At the RPBE//rev-vdW-DF2 level, SiI3CH2CHCH2* → CH2CHCH2* + SiI3* on Co/Si-terminated CoSi2(110) (remark: not checked against measurements) shows a reaction energy E_rxn, non-interacting separate adsorbates of -0.79 eV.
At the optB88-vdW//rev-vdW-DF2 level, iodine transfer from adsorbed SiClI2 to the Si-terminated HfSi(210) surface (b < c < a setting) to form adsorbed SiClI (remark: not checked against measurements) shows a reaction energy E_rxn, non-interacting separate adsorbates of -0.29 eV.
According to rev-vdW-DF2, the elementary step Si2H6_ad → 2 SiH3_ad on Mo(321) with a Br precoverage of 6.3 × 10¹⁴ atoms/cm² (supercell area of 1.11 nm²) (remark: not checked against measurements; an adsorbed state may be short-lived; it may split as it lands; the layer rearranges into a higher form than its reference, and a lower one may exist) has a reaction energy E_rxn, non-interacting separate adsorbates of -2.14 eV.
According to r2SCAN+rVV10//rev-vdW-DF2, dissociation of adsorbed SiH3OC(CH3)(CHC(CH3)(O)) into adsorbed SiH2OC(CH3)(CHC(CH3)(O)) and an adsorbed H atom on the (100) surface of Ir (remark: not checked against measurements; a lower, chelated state may have been missed) has a reaction energy E_rxn, non-interacting separate adsorbates of -2.33 eV.
According to optB88-vdW//rev-vdW-DF2, TaNCl2* + CH3* formation from Ta(CH3)NCl2* on the (10-11) plane of ε-TaN with a terminating N layer (remark: this method puts whole depositions too far uphill) has a reaction energy E_rxn, non-interacting separate adsorbates of -0.55 eV.
According to r2SCAN+rVV10, the reaction Sc-O + HF → Sc-F + H-O of one molecule with one Sc-O bond in amorphous Sc2O3 (mean over 3 typical bonds) (remark: this method missed its lab check on reaction energies; a learned potential made the glass; the search is unsure in glasses with a metal; many such bonds gave no path; at some sites the attacked bond doesn't fully break; at some sites it includes a lasting rearrangement of the glass) has an overall reaction energy from the free gas molecule and guest-free glass to the product (negative if downhill) of -0.37 eV.
At the optB88-vdW//rev-vdW-DF2 level, the reaction Rh(CH2CHCHCH2)(Cp)* + O* → Rh(CH2CHCHCH2)* + cyclo[CH(O)CHCHCHCH]* on Rh(211) (remark: this method puts whole depositions too far uphill) shows a reaction energy E_rxn, non-interacting separate adsorbates of -0.31 eV.
At the HSE06-D3(BJ)//r2SCAN+rVV10 level, the etch step (*N)2Si(OH)2 + H2O(g) → (*N)Si(OH)3 + *NH (H2O breaking the Si-N back bond; once the site has reacted with 1 H2O; the site also has a dative bond to *NH2) on β-Si3N4(0001) with 6.0 OH and 6.0 NH per nm² (1.50 nm² cell) (remark: not checked against measurements; other bonds change too; the surface is metastable, as it has a lower form) shows an E(product) − E(separated reactants) at the best site found of -1.76 eV.
According to r2SCAN+rVV10//rev-vdW-DF2, the decomposition of chemisorbed or physisorbed SiF2CH3 to surface-bound SiFCH3 and F on Si/Ti-terminated Ti5Si3(0001) (remark: not checked against measurements; run without spin, with rev-vdW-DF2's change with spin added; the program warned about an electronic state) has a reaction energy E_rxn, non-interacting separate adsorbates of -0.76 eV.
According to RPBE//r2SCAN+rVV10, the reaction O-H* + ZrCl4 → O-ZrCl3* + HCl (first ligand exchange) on hydroxylated hexagonal La2O3(0001), with 10.0 OH per nm² (1.20 nm² cell) (remark: not checked against measurements) has an energy of the separated products relative to the separated reactants of -1.23 eV, a ΔE_rxn from the separated reactants to the separated products, at the most favourable site found of -1.28 eV, a reaction energy from separated reactants to adsorbed products, before desorption of -1.44 eV and a desorption energy E_des (gaseous product) of 0.20 eV.
At the r2SCAN+rVV10 level, the reaction OH* + NH3 → NH2* + H2O (surface group's replacement) on wurtzite-phase ZnO(0001) ALD starting surface with 5.6 bridging hydroxyls (OH) per nm² (1.08 nm² supercell) (remark: not checked against measurements; the polar slab has an unscreened field; the product isn't quite the equation's) shows an energy of the separated products relative to the separated reactants of 0.42 eV, a reaction energy from separated reactants to adsorbed products, before desorption of -0.71 eV and a desorption energy E_des (gaseous product) of 1.13 eV.
At the r2SCAN+rVV10//rev-vdW-DF2 level, the reaction Al(iPr-amd)(CH3)2* → Al(iPr-amd)(CH3)* + CH3* on Co(0001) (iPr-amd: N,N'-diisopropylacetamidinate) (remark: this method puts whole depositions too far uphill) shows a reaction energy E_rxn, non-interacting separate adsorbates of -0.89 eV.
According to optB88-vdW//rev-vdW-DF2, scission of surface-bound CCO into surface-bound CO and a carbon adatom on the Al/Ru termination of RuAl(110) (remark: not checked against measurements) has a reaction energy E_rxn, non-interacting separate adsorbates of -1.08 eV.
At the r2SCAN+rVV10//rev-vdW-DF2 level, the reaction SiH2I2* → SiHI2* + H* on Si-terminated tetragonal MoSi2(112) precovered with 5.6 I per nm² (1.24 nm² cell) (remark: not checked against measurements; the surface itself rearranges; the layer rearranges into a higher form than its reference, and a lower one may exist; the search may have missed a lower arrangement of the layer) shows a reaction energy E_rxn, non-interacting separate adsorbates of 0.09 eV.
At the r2SCAN+rVV10 level, the etch step H(g) → H (on the site's neighbour Si), with none of the surface's bonds parted (the first reaction of H• near the Si-Si back bond of (*Si)2SiH2; once the site has reacted with 1 H2) on Si0.5Ge0.5(100)-(2×1):H (one H per dimer atom) (near the site: one Si that starts bonded to Si at 2.35, Si at 2.36, Si at 2.39 and Ge at 2.41 Å, 1.22 nm² cell) (remark: not checked against measurements; one random arrangement of the alloy) shows a product energy relative to the separated reactants of -0.80 eV.
According to HSE06-D3(BJ)//r2SCAN+rVV10, the etch step (*Ge)2GeBr2 + HF(g) → (*Ge)GeBr2F + *GeH (HF breaking the Ge-Ge back bond; once the site has reacted with 1 Br2) on Ge(111) with one Br on each top Ge atom (1.25 nm² supercell) (remark: not checked against measurements; an adsorbed atom starts beneath the surface; includes the strain of a crowded layer; its electronic state is in doubt) has a best-site reaction energy, ΔEr, with the separated reactants as the zero of energy of -0.35 eV.
At the optB88-vdW//rev-vdW-DF2 level, SiH2Cl2* dissociation to SiH2Cl* + Cl* on the Co/Si termination of CoSi(100), Cp-precovered at 1.9 nm⁻² (supercell area of 1.56 nm²) (remark: not checked against measurements) shows a reaction energy E_rxn, non-interacting separate adsorbates of -0.03 eV.
According to ωB97M-V//r2SCAN+rVV10, the ligand transfer F* + TiCl4 → Cl* + TiFCl3, which hands Cl to the added Al atom (originally bonded to 5 F; already with 2 Cl in place of as many F) on α-AlF3 (01-12) surface with one additional AlF3 unit on it (1.92 nm² supercell) (remark: not checked against measurements; other bonds change too) has a reaction energy from the separated reactants to the adsorbed products, before desorption of -1.21 eV.
According to r2SCAN+rVV10, the reaction Si3H8(g) → SiH(SiH3)2* + H* (dissociative adsorption; SiH(SiH3)2 goes to the Sn atom and H to the Ge atom) at neighbouring atoms of two dimers in one row (bare Ge and bare Sn) on clean Ge(001)-(2×1) (2.56 nm² supercell) (remark: not checked against measurements; a state with two lone dangling bonds may have a lower, spin-polarized form) has a reaction energy from separated reactants to product of -1.50 eV.
According to RPBE//rev-vdW-DF2, H transfer to the surface (CH2CHCH2* → CH2CCH2* + H*) on the Si-terminated NiSi2(111) slab with a preadsorbed Ni layer of 15.6 atoms nm⁻² (supercell area of 1.15 nm²) (remark: not checked against measurements) has a reaction energy E_rxn, non-interacting separate adsorbates of 1.00 eV.
At the RPBE//r2SCAN+rVV10 level, the etch step (*Si)2(*SiH)CH + H(g) → (*Si)(*SiH)CH2 + *Si• (H• breaking the C-Si back bond, from the C side; C in place of the reacting Si atom) on H/Si(100)-(2×1) with H-Si-Si-H dimers (cell area 1.18 nm²) (remark: not checked against measurements) shows a product energy relative to the separated reactants of -1.40 eV.
At the rev-vdW-DF2 level, the reaction H2* → 2 H* on Si-terminated PtSi(011) (axes b < a < c) precovered with 5.1 H per nm² (1.58 nm² cell) (remark: not checked against measurements) shows a reaction energy E_rxn, non-interacting separate adsorbates of 0.17 eV.
At the r2SCAN+rVV10 level, the reaction SiCl4(g) → SiCl3* + Cl* (dissociative adsorption) at two neighbouring top atoms (bare Si and bare Si) on 4H-polytype SiC(0001) otherwise covered by H (0.98 nm² supercell) (remark: not checked against measurements; its electronic state is in doubt) shows a reaction energy from separated reactants to product of -2.66 eV.
According to PBE0-D3(BJ) on r2SCAN+rVV10 geometries, the reaction Si-N + HCl → Si-Cl + H-N of one molecule with one Si-N bond in a-SiCN:H with 21 at.% H (modeled as Si46N32C26H28) (for one 1.79 Å Si–N linkage singled out for a low-lying reaction product, its attacked Si joined to 1 H and 3 N and its outgoing N bridging 3 Si at 89° and 120° to the linkage) (remark: the same calculation in r2SCAN+rVV10 missed its lab check on reaction energies; the glass is a bond-switching model; this glass's gap and easiest reactions may be those of defects) has an overall reaction energy from the free gas molecule and guest-free glass to the product (negative if downhill) of -1.61 eV.
According to r2SCAN+rVV10//rev-vdW-DF2, CH4* → CH3* + H* on the Al-terminated Ni2Al3(10-11) surface (remark: not checked against measurements) has a reaction energy E_rxn, non-interacting separate adsorbates of -0.53 eV.
At the optB88-vdW//rev-vdW-DF2 level, the reaction Ni(EtCp)2* → Ni(EtCp)* + (EtCp)* on Ni(111) (remark: this method puts whole depositions too far uphill) shows a reaction energy E_rxn, non-interacting separate adsorbates of -1.75 eV.
At the r2SCAN+rVV10 level, the reaction PHC(CH3)3* → PH* + H* + CH2C(CH3)2(g) (β-hydride elimination; the group's β H atom goes to a surface As atom that is bonded to its site) at two bonded surface atoms (Al-PHC(CH3)3 and As-H) on otherwise uncovered (110) surface of AlAs (1.36 nm² supercell) (remark: not checked against measurements) shows a reaction energy with products at infinite separation of 2.86 eV, a reaction energy with products still adsorbed of 2.32 eV and a desorption energy E_des (gaseous product) of 0.54 eV.
According to r2SCAN+rVV10//rev-vdW-DF2, the reaction MoH(NH3)Cp2* → Mo(NH3)Cp2* + H* on Mo/N-terminated β-Mo2N(001) (remark: this method puts whole depositions too far uphill; an adsorbate's ring lies on the surface, and has nearly left its metal) has a reaction energy E_rxn, non-interacting separate adsorbates of 0.05 eV.
According to r2SCAN on r2SCAN+rVV10 geometries, the reaction Si-O + CH3OH → Si-OCH3 + H-O of one molecule with one Si-O bond in hybrid organosilica glass (SiCOH) with CH2 substituted for one in four bridging oxygens (simulation cell Si32C16O48H32) (attack on Si bonded to 3 O and 1 C, cleaving one 1.64 Å bond to O that bridges 2 Si at 131°, site chosen for low TS energy) (remark: the same calculation in r2SCAN+rVV10 missed its lab check on reaction energies; the glass is a bond-switching model) has an overall reaction energy from the free gas molecule and guest-free glass to the product (negative if downhill) of 0.61 eV.
According to HSE06-D3(BJ)//r2SCAN+rVV10, the reaction O-TaCl4* + H2O → O-TaCl3(OH)* + HCl (co-reactant's ligand exchange; following O-H* + TaCl5 → O-TaCl4* + HCl; the grafted Ta is bonded to two O of the surface) on hydroxylated monoclinic HfO2(001), with 7.6 bridging OH per nm² (1.06 nm² cell) (remark: not checked against measurements; other bonds change too) has a reaction energy with reactants and products at infinite separation of 0.32 eV.
At the r2SCAN on r2SCAN+rVV10 geometries level, the reaction Si-O + HBr → Si-Br + H-O of one molecule with one Si-O bond in MgSiO3 (amorphous) (single site picked for low TS energy, d(Si–O) = 1.64 Å, attacked Si coordination 4 O, leaving O coordination 2 Si + 1 Mg, angles to the bond at that O = 124°, 130°) (remark: the same calculation in r2SCAN+rVV10 missed its lab check on reaction energies; a learned potential made the glass; other bonds change too; the search is unsure in glasses with a metal) shows an overall reaction energy from the free gas molecule and guest-free glass to the product (negative if downhill) of 2.21 eV.
At the rev-vdW-DF2 level, SiHCl3* → SiHCl2* + Cl* over Si-terminated Mo3Si(110) in the presence of 3.0 CO per nm² (supercell area of 1.35 nm²) (remark: not checked against measurements) shows a reaction energy E_rxn, non-interacting separate adsorbates of -0.93 eV.